Computed values

formula, case, functional, remark, result
free-standing (100) slab of cubic (Fm-3m) HfO2 with 2 cation layers, "bare surfaces, constrained to its original symmetry", LDA on r²SCAN+rVV10 geometries, not checked against measurements, "relative energy of the parent bulk polymorph, referenced to bulk monoclinic P21/c 166.0 meV per cation"
amorphous oxide with a metal composition of In:Ga:Zn = 4:2:3, "O atom (bonded to 2 In and 2 Zn; 3.70 Å from the defect) at interstitial H (charge -1; as H on metal; nearest metals In at 1.9 Å, In at 1.9 Å, Zn at 3.5 Å, Zn at 3.5 Å and In at 3.6 Å)", HSE06 on r²SCAN geometries, such values missed their lab check; a learned potential made the glass; usually not the lowest form at this charge; includes a lasting rearrangement of the glass, C_Q(¹⁷O) 2.98 MHz
N occupying the oxygen site in amorphous 2:3:1 In-Ga-Zn oxide, "for EF at the conduction band minimum and ½N2 and ½O2 reservoirs, at the oxygen site formerly bound to gallium at 1.85 and 2.02 Å and indium at 2.09 Å", r²SCAN, "a learned potential made the glass; not checked against measurements, and a related check on crystals missed; one site in one model", formation energy in charge state +1 4.92 eV
polar orthorhombic (Pca21) ZrO2 with Gd on 6.25% of the cation sites and compensating vacancies on 1.56% of the O sites, "clamped to the polar phase's (001) plane at 0% biaxial strain, in its own lowest orientation, one quasi-random Zr30Gd2O63 cell", r²SCAN+rVV10, not checked against measurements; 4f levels left out, theoretical bandgap (counting any defect levels) 4.0 eV